{"compound": "BaGd2ZnO5", "space_group": "Pnma", "method": "HSE06", "computed bandgap [eV]": 4.57}
{"compound": "AgPS (110) surface", "space_group": "I-4, #82", "method": "r²SCAN+rVV10", "valence band maximum below the vacuum level [eV]": 5.88}
{"compound": "CaY2BeO5 (calcium yttrium beryllium oxide)", "space_group": "P21/c, #14", "method": "r²SCAN+U, at the ground state's structure", "estimated depth of the Ce³⁺ 5d level below the conduction band edge [eV]": 0.25}
{"compound": "GaAlTe3", "space_group": "Cc", "system": "(13-3) surface", "method": "r²SCAN+rVV10", "surface formation energy [J m⁻²]": 0.51}
{"compound": "HoK2O8PW", "space_group": "Ibca, #73", "method": "r2SCAN", "formation energy per atom [eV/atom]": -2.83}
{"compound": "CaGeO3 perovskite", "space_group": "Pnma, #62", "method": "r²SCAN+U", "magnetic moment [μB per atom]": 0.00}
{"compound": "Fe-Ir compound FeIr8", "space_group": "I4/mmm, #139", "system": "(301) surface plane, slab: large", "method": "r2SCAN", "adsorption energy E_ads of O at the r2SCAN level [eV]": 0.29}
{"compound": "B2CaMgO5", "space_group": "P21/c, #14", "method": "r2SCAN", "formation energy per atom [eV/atom]": -2.97}
{"compound": "La11LuO48Y12 (010) surface", "space_group": "Cm, #8", "method": "r2SCAN", "surface formation energy [J m⁻²]": 1.13}
{"compound": "MnNi3Ge2", "space_group": "P21/m", "method": "r2SCAN", "average volume per atom [Å^3/atom]": 12.6}
{"compound": "La2S3 (lanthanum sulfide)", "space_group": "Pnma, #62", "method": "r2SCAN", "computed bandgap [eV]": 1.35, "measured": "La2S3 (phase not stated): band gap 2.91 eV"}
{"compound": "luzonite-type In0.25Ga0.75P", "space_group": "P-43m, #215", "method": "derived from HSE06, and from the study of doping limits (r²SCAN+rVV10, against HSE06's band edges)", "energy difference between the n-type and p-type doping limits [eV]": 2.77}
{"compound": "TiTaSi (titanium tantalum silicide)", "space_group": "Fmmm, #69", "method": "r2SCAN", "G-modulus [GPa]": 128, "E-modulus [GPa]": 314}
{"compound": "Ti-Cd compound TiCd", "space_group": "P4/nmm, #129", "system": "face: (0 0 1)", "method": "PBEsol", "area-weighted mean surface energy from the Wulff construction [J m⁻²]": 1.39, "surface area fraction of the dominant form on the equilibrium crystal shape [%]": 24, "Wulff shape flatness": 1.32, "elongation of the equilibrium crystal habit": 1, "Wulff crystal sphericity": 0.94, "formation energy at a particle size of 5 nm [eV/atom]": 0.117}
{"compound": "Hf2CuSi4 (hafnium copper silicide)", "space_group": "Cmcm, #63", "method": "PBEsol", "crystal density [g/cc]": 8.30, "energy relative to competing phases [meV/atom]": -8, "electronic density of states at the Fermi level N(EF) [per eV per atom]": 0.26}
{"compound": "GeO5PbSr", "space_group": "P-1, #2", "method": "r2SCAN", "formation energy per atom [eV/atom]": -1.95}